Calculated properties

| crystal | case | theory | remark | result |
|---|---|---|---|---|
| reaction Sc(Me-amd)Cp2* → Sc(cyclo[CCHCHCHCH])(Me-amd)(Cp)* + H* on Al/Sc-terminated Al3Sc(111) precovered with 2.0 (Cp) per nm² | 2.03 nm² cell, Me-amd: N,N'-dimethylacetamidinate | RPBE//rev-vdW-DF2 | the reactant is unbound in this method, so this means little | activation energy from the adsorbed reactant 1.69 eV |
| reaction Ta((CH3)3CN)(N(CH3)2)3(NH2)* → Ta((CH3)3CN)(N(CH3)2)3* + NH2* on N-terminated ε-TaN(10-11) | - | rev-vdW-DF2 | this method missed its lab check | activation energy from the adsorbed reactant 0.26 eV |
| the reaction Al(C2H5)(Cp)* → Al(C2H5)* + (Cp)* on Al-terminated NiAl(100) | - | RPBE//rev-vdW-DF2 | an adsorbate's ring lies on the surface, and has nearly left its metal | activation energy from the adsorbed reactant 0.32 eV |
| surface reaction Si<sub>2</sub>Cl<sub>6</sub>* → SiCl<sub>2</sub>SiCl<sub>3</sub>* + Cl* over IrSi(011), Si-terminated, axes b < a < c, with a preadsorbed F density of 5.1 per nm² | 1.57 nm² cell | r²SCAN+rVV10//rev-vdW-DF2 | the same calculation in rev-vdW-DF2 missed its lab check on clean surfaces' barriers; the saddle has no imaginary mode on a rigid slab | activation energy from the adsorbed reactant 1.48 eV; TS energy vs. gas-phase reactant 0.80 eV |
| the reaction Rh(CH2CHCHCH2)(Cp)* → Rh(CH2CHCHCH2)* + (Cp)* on Rh(211) precovered with 7.9 O per nm² | 1.78 nm² cell | optB88-vdW//rev-vdW-DF2 | the same calculation in rev-vdW-DF2 missed its lab check on clean surfaces' barriers; the layer rearranges into a higher form than its reference, and a lower one may exist; the saddle is mainly another motion than the bond's breaking | activation energy from the adsorbed reactant 0.42 eV; TS energy vs. gas-phase reactant -1.61 eV |
| the reaction HCOOH* → HCO* + OH* on Ir(111) precovered with 1.2 (EtCp) per nm² | 1.61 nm² cell | r²SCAN+rVV10//rev-vdW-DF2 | the same calculation in rev-vdW-DF2 missed its lab check on clean surfaces' barriers | activation energy from the adsorbed reactant 0.20 eV; transition-state energy relative to the separately adsorbed products 0.26 eV |
| reaction Co(EtCp)* → Co* + (EtCp)* on Co/Si-terminated CoSi2(110) | - | r²SCAN+rVV10//rev-vdW-DF2 | the same calculation in rev-vdW-DF2 missed its lab check | activation energy from the adsorbed reactant 0.49 eV |
| reaction Ru(tmm)(CO)3* → Ru(CH2C(CH)CH2)(CO)3* + H* on Ru(10-15) precovered with 11.8 H per nm² | 1.69 nm² cell, tmm: trimethylenemethane | RPBE//rev-vdW-DF2 | a ligand is bound by another atom than usual | activation energy from the adsorbed reactant 1.08 eV |
| SiH(CH<sub>3</sub>)<sub>3</sub>(a) → SiH(CH<sub>3</sub>)<sub>2</sub>(a) + CH<sub>3</sub>(a) on Mo(110) precovered with 4.5 × 10¹⁴ N(CH<sub>3</sub>)<sub>2</sub>/cm² | 1.12 nm² cell | rev-vdW-DF2 | this method missed its lab check on clean surfaces' barriers; the layer rearranges into a higher form than its reference, and a lower one may exist; the barrier may be too low, as DFT didn't follow the whole path | activation energy from the adsorbed reactant 1.97 eV; TS energy vs. gas-phase reactant 1.62 eV |
| reaction Ru(acac)2(CO)2* → Ru(CH3C(O)CC(CH3)O)(acac)(CO)2* + H* on Al-terminated RuAl(100) | acac: acetylacetonate | r²SCAN+rVV10//rev-vdW-DF2 | the same calculation in rev-vdW-DF2 missed its lab check; the barrier may be far too high, as the path may not begin at the reactant's lowest pose | activation energy from the adsorbed reactant 1.38 eV |
| reaction CoCp(CO)2* → Co(cyclo[CCHCHCHCH])(CO)2* + H* on Co/Si-terminated CoSi(100) precovered with 1.9 (Cp) per nm² | 1.56 nm² cell | rev-vdW-DF2 | this method missed its lab check on clean surfaces' barriers; an adsorbed state may be short-lived | activation energy from the adsorbed reactant 0.32 eV |
| dissociation of adsorbed CH<sub>3</sub>N(CH<sub>2</sub>)CH<sub>2</sub>CH<sub>2</sub>N(CH<sub>3</sub>)CH<sub>3</sub> into CH<sub>3</sub>N(CH)CH<sub>2</sub>CH<sub>2</sub>N(CH<sub>3</sub>)CH<sub>3</sub>* and H* on Al-terminated Ni<sub>2</sub>Al<sub>3</sub>(10-11) | - | RPBE//rev-vdW-DF2 | the barrier may be too low, as DFT didn't follow the whole path | activation energy from the adsorbed reactant 0.99 eV |
| CCHCHCHCO(ads) → CCHCHCHC(ads) + O(ads) on the Pt(111) surface | - | rev-vdW-DF2 | this method missed its lab check | activation energy from the adsorbed reactant 2.25 eV |
| reaction CHCHC(C)CHCH* → CHCHCCHCH* + C* on Si-terminated HfSi(210) (axes b < c < a) | - | r²SCAN+rVV10//rev-vdW-DF2 | the same calculation in rev-vdW-DF2 missed its lab check; the surface itself rearranges | activation energy from the adsorbed reactant 0.93 eV |
| the reaction SiI3OH* → SiI3* + OH* on Si-terminated Mo5Si3(110) | - | rev-vdW-DF2 | this method missed its lab check; an adsorbed state has a lower form, perhaps behind a barrier; the path may rise further; only an estimate, as no saddle converged | activation energy from the adsorbed reactant 0.19 eV |
| reaction Sc(CH3C(O)CHC(CH2)O)* → Sc* + CH3C(O)CHC(CH2)O* on Sc/Si-terminated ScSi(010) (axes c < a < b) | - | RPBE//rev-vdW-DF2 | the saddle has no imaginary mode on a rigid slab | activation energy from the adsorbed reactant 1.51 eV |